Within HSE06, an Ag-for-Si substitution in 4H-SiC (4H polytype, charge -1, spin 1, on the hexagonal site of Si, about C3v symmetry, nucleus: Ag with 4 C at 2.13 to 2.15 Å, part of the defect, 2.14 Å from the atom with the most spin) is found to have a net spin on the atom (in its Voronoi cell) of 0.346 electrons, a net s spin on the atom (in its PAW sphere) of -0.007 electrons, a net p spin on the atom (in its PAW sphere) of 0.050 electrons, a net d spin on the atom (in its PAW sphere) of 0.208 electrons and a net f spin on the atom (in its PAW sphere) of 0.002 electrons.

A C-for-O substitution next to a La-for-Hf substitution in monoclinic HfO2 (charge 0, spin 1/2, on the O site with 4 Hf at a mean 2.20 Å, about C1 symmetry, nucleus: Hf with 6 O at 2.00 to 2.35 Å and 1 C at 2.13 Å, 2.13 Å from the atom with the most spin) was studied in r2SCAN on HSE06 geometries, where its net spin on the atom (in its Voronoi cell) equals 0.004 electrons.

Within r2SCAN on HSE06 geometries, a Ga substitutional next to a Pt substitutional in diamond cubic Si (charge 0, spin 1/2, about Cs symmetry, nucleus: Si with 3 Si at 2.34 to 2.36 Å and 1 Pt at 2.35 Å, 2.35 Å from the atom with the most spin) is found to have a net spin on the atom (in its Voronoi cell) of 0.201 electrons.